DFT results

At the DFT (PBEsol) level, FeMgPbH6 (space group No. 216) (at a pressure of 8 GPa) shows an atomic volume of 8 A^3/atom. At the MACE-MPA-0 (machine-learned potential) level, Sn2ZnCdO6 (space group No. 146) (R3 configuration, 100% heteroatomic pairs) shows an atomic volume of 12 A^3/atom. According to DFT-LDA, CoFeBa2O6 (space group No. 225) has an atomic volume of 11 A^3/atom. At the DFT (r2SCAN) level, RhRu5 (space group No. 25) shows an atomic volume of 14 A^3/atom. According to DFT (PBE), FeI3O9 (space group P63) (+0.8% uniaxial strain along [0001]) (remark: not the ground state) has an atomic volume of 16 A^3/atom. At the DFT (PBE) level, Au3KS2 (space group No. 12) shows an atomic volume of 28 A^3/atom. According to SevenNet-0+D3(BJ) (machine-learned potential), NbAlBa2O6 (space group No. 225) has an atomic volume of 13 A^3/atom. According to PET-OMAD-S (machine-learned potential), Sn3WO8 (space group No. 47) (under biaxial strain of +0.5% in the (100) plane) has an atomic volume of 12 A^3/atom.